{"compound": "CrRu3", "space_group": "Pm-3m", "method": "WC", "density of states within about 0.2 eV of the Fermi level [states/eV per atom]": 1.058, "mean Fermi velocity [10⁵ m/s]": 4.382}
{"compound": "Sc4RuCo", "space_group": "I422", "system": "at 4 GPa", "method": "DFT-PBEsol", "density of states within about 0.2 eV of the Fermi level [states/eV per atom]": 1.012, "shear modulus (Hill average) [GPa]": 28.01, "Young's modulus (Hill average) [GPa]": 77.63, "elastic constant C11 [GPa]": 168.9, "elastic constant C12 [GPa]": 103.7, "elastic constant C13 [GPa]": 70.55}
{"compound": "CoNiSi2", "space_group": "P21", "system": "shear strain of +5.4% between the [010] and [001] directions", "method": "rSCAN", "density of states within about 0.2 eV of the Fermi level [states/eV per atom]": 0.390}
{"compound": "CGeSi", "space_group": "Ima2", "system": "under 3 GPa", "method": "GFN1-xTB (tight binding)", "density of states within about 0.2 eV of the Fermi level [states/eV per atom]": 0.385}